At the MACE-MPA-0 (machine-learned potential) level, BaSbAsO<sub>6</sub> [P312] shows a bulk modulus of 92 GPa.

At the PBEsol level, NiF<sub>3</sub> [Pm-3m] (on the lattice of TiF3) shows a mean distance to the nearest neighbour of 1.952 Å and a mean distance from the Ni site to its 6 nearest neighbours of 1.952 Å.

According to PBEsol, KMgF<sub>3</sub> [Pm-3m] (on the lattice of KCdF3) has a calculated smallest direct gap of 5.666 eV.

According to PET-MAD-S 1.6 (machine-learned potential), Y<sub>2</sub>Hg<sub>2</sub>In [P4/mbm] has a volume of 25.7 Å³/atom.

At the PET-OMat-S (machine-learned potential) level, Cd<sub>6</sub>S<sub>2</sub>SeTe<sub>3</sub> [P3m1] shows a volume of 31.7 Å³/atom.

At the r²SCAN level, ZrHf<sub>2</sub>S [Cmcm] shows a density of states within about 0.2 eV of the Fermi level of 0.505 states/eV per atom, a shear modulus (Hill average) of 63.16 GPa, a Young's modulus (Hill average) of 163.2 GPa, a Poisson's ratio (Hill average) of 0.292, a longitudinal speed of sound in a polycrystal of 4.527 km/s and a transverse speed of sound in a polycrystal of 2.454 km/s.

According to PBEsol, ErTl3 [Pm-3m] has a density of 12.45 g/cm³, a mean distance to the nearest neighbour of 3.326 Å, a lattice constant a of 4.704 Å and a mean distance from the Er site to its 12 nearest neighbours of 3.326 Å. Experimentally, ErTl3 (Pm-3m) has a = 4.659 Å (ordered Cu3Au type).

According to PBEsol, RbHg<sub>2</sub>ScTe<sub>4</sub> [I222] (remark: without LO-TO splitting) has a top optical phonon of 239 cm-1.

At the r2SCAN+D3(BJ) level, C<sub>4</sub>H<sub>2</sub>N<sub>10</sub>O<sub>7</sub> [Pc] (at 3 GPa) shows a calculated band gap of 2.35 eV.

According to r²SCAN, LaHfPO<sub>6</sub> [P312] (on the lattice of LaHfSbO6) has a bulk modulus of 86 GPa.

At the HSE06+D3 level, CClF3 [Cmc21] (at 4 GPa) shows a volume of 13.1 Å³/atom.

At the SCAN0 level, Ba2HfOS3 [Immm] shows a calculated smallest direct gap of 3.501 eV.

According to r2SCAN+rVV10, Ge<sub>4</sub>Zn<sub>2</sub>O<sub>4</sub>Br<sub>3</sub>Cl [P1] has a lattice constant a of 6.094 Å, a lattice constant b of 6.726 Å, a lattice constant c of 6.992 Å, a density of 4.897 g/cm³, a mean distance to the nearest neighbour of 2.145 Å and a shortest distance from Cl to its first shell of neighbours of 2.438 Å.

At the HSE06+BSE level, InWN<sub>3</sub> [Pmc2<sub>1</sub>] (+2% biaxial strain in the (001) plane) shows a median energy of the optical transitions of 4.413 eV.

According to r²SCAN, HfTiFe<sub>3</sub>Sb<sub>2</sub> [Cm] (Cm order) has an energy of formation of -0.22 eV/atom.

According to PET-OMat-S (machine-learned potential), CuAl<sub>4</sub>MnSe<sub>8</sub> [R3m] has a shear modulus (Hill average) of 28.59 GPa, a Young's modulus (Hill average) of 75.44 GPa, an elastic constant C11 of 115.9 GPa, an elastic constant C12 of 50.84 GPa, an elastic constant C13 of 41.25 GPa and an elastic constant C33 of 127.3 GPa.